We ran ωB97X-D3(BJ) on the transition state of the gas-phase protolysis NiCp2 + CH3C(O)OH → Ni(CH3C(O)O)Cp + CpH (triplet PES) and found that its Ni···C separation in the bond undergoing cleavage is 2.29 Å, its Mayer bond order of the scissile nickel–carbon bond is 0.80, its H···O separation in the bond undergoing cleavage is 1.28 Å, its Mayer bond order of the scissile hydrogen–oxygen bond is 0.39, its forming Ni–O bond length is 1.99 Å and its MBO(Ni···O) for the bond being formed is 0.47.
When the gas-phase protolysis NiCp(NO) + HCl → NiCl(NO) + CpH is calculated with ωB97X-D3(BJ) (remark: spin-contaminated), the distance between the Ni and C atoms of the reacting bond in the first reactant is 2.14 Å, the BO_Mayer(Ni–C) of the reacting bond in reactant 1 is 1.74 and the q(Ni) (Hirshfeld, reactant 1) is 0.17 e.